r2SCAN+rVV10+SOC run on Al4 Sc1 Ta1 [F-43m] finished: electronic density of states near the Fermi level (within about 0.4 eV) = 0.270 states/eV per atom
DFT-HSE06 run on Al4 Ir3 Ru3 Ti2 [Imm2], Fe_Ir (next to 6 Al, 4 Ir, 2 Ru and 2 Ti), sublattice concentration 1/6 finished: electronic density of states near the Fermi level (within about 0.4 eV) = 0.229 states/eV per atom
DFT-PBEsol run on C3 Mo1 N1 Ti3 [R3m], O_C (site 1 of 3), sublattice concentration 1/12 finished: electronic density of states near the Fermi level (within about 0.4 eV) = 0.331 states/eV per atom
DFT-HSE06 run on In1 La2 Pd4 Si3 [P-4m2], Pt_Pd (site 3 of 3), sublattice concentration 1/16 finished: electronic density of states near the Fermi level (within about 0.4 eV) = 0.441 states/eV per atom
DFT-PBEsol run on Bi1 Cu7 O12 [Im-3] finished: electronic density of states near the Fermi level (within about 0.4 eV) = 0.479 states/eV per atom
DFT-r2SCAN run on C1 N2 O3 Ti6 [P-1], V_Ti^{0} (next to 1 C, 2 N and 3 O), 36 atoms/cell finished: electronic density of states near the Fermi level (within about 0.4 eV) = 0.374 states/eV per atom
DFT-PBEsol run on ordered SrPt2Ga0.5Al1.5 [P-4m2], V_Al^{0} (5-fold site), 30 atoms/cell finished: electronic density of states near the Fermi level (within about 0.4 eV) = 0.463 states/eV per atom
AM05 run on Co3 Ru3 Ta2 [P4mm], V_Ru^{0} (next to 4 Co, 4 Ru and 4 Ta), 32 atoms/cell finished: electronic density of states near the Fermi level (within about 0.4 eV) = 1.172 states/eV per atom
DFT-HSE06 run on ordered In0.5Ga0.5Se [P4/mmm] finished: electronic density of states near the Fermi level (within about 0.4 eV) = 0.343 states/eV per atom
DFT-r2SCAN run on Ag7 Au2 Ga2 [C2/m] finished: electronic density of states near the Fermi level (within about 0.4 eV) = 0.261 states/eV per atom
DFT-HSE06 run on C4 O1 Ti5 [R-3m], Cl_C (site 1 of 2), sublattice concentration 1/16 finished: electronic density of states near the Fermi level (within about 0.4 eV) = 0.207 states/eV per atom
TM run on Ba3 O7 Ta2 [I4/mmm] finished: electronic density of states near the Fermi level (within about 0.4 eV) = 0.266 states/eV per atom